crystal; space group; functional; formation energy [eV/atom]; observed
cubic FeNiBeSi; F-43m; r2SCAN; -0.39; -
rock-salt gallium nitride; Fm-3m; r2SCAN+rVV10; -0.27; GaN (P63mc): formation enthalpy = -37.7 kcal/mol (standard heat of formation extracted from N2 equilibrium pressure curve, equilibrium N2 pressure)
rhombohedral Hf₃CS₂; R-3m; r2SCAN; -1.51; -
In2SeS; R-3m; PBE; -0.42; -
NaTlSe2; I4/mcm; HSE06+D3; -0.66; -
orthorhombic rubidium tungstate (Rb₂WO₄); Cmcm; r2SCAN; -2.35; -
cubic AcRh₂; Fd-3m; PBEsol; -0.55; -
Hg2(CN)Cl; P4mm; r2SCAN+rVV10; 0.15; -
rhombohedral cesium germanium bromide; -; r2SCAN; -1.24; -
tetragonal BePH; P4/nmm; r2SCAN; -0.18; -
orthorhombic IBr₂Cl; Pmma; rev-vdW-DF2; -0.12; -
tetragonal PrRhAl₄Si₂; P4/mmm; r2SCAN+rVV10; -0.63; -